Simulation summary

r²SCAN gives CaFeAsF (P4/nmm) (remark: without LO-TO splitting) a highest-frequency Γ mode without LO–TO splitting of 341 1/cm.
HSE06 + SOC gives holes in Ba3 Ir1 La1 O6 (R-3c) (remark: The holes are so heavy that they may hop rather than move in bands, which the calculation assumes) a S (900 K, doping 1e+18 cm⁻³) of 788 μV K⁻¹, a S (900 K, doping 1e+19 cm⁻³) of 589 μV K⁻¹, a S (900 K, doping 1e+20 cm⁻³) of 390 μV K⁻¹ and a S (900 K, doping 1e+21 cm⁻³) of 186 μV K⁻¹.
r2SCAN+rVV10 and r2SCAN predicts that Bi1 In1 S3 (Pnma) has a frequency of the strongest IR mode of 131 1/cm, an absolute infrared intensity of the most intense band of 872 km/mol, an infrared intensity sum of 2869 km/mol and a maximum polar-mode LO frequency ωLO of 313 1/cm.
r2SCAN+U and HSE06 predicts that Mg1 O6 Ti2 V1 (R3) has a largest squared electromechanical coupling factor for thickness-shear vibration of 23.5 %, a max. e31,f (clamped film) of 2.17 C/m2 and a maximum energy harvesting figure of merit of 17.8 GPa.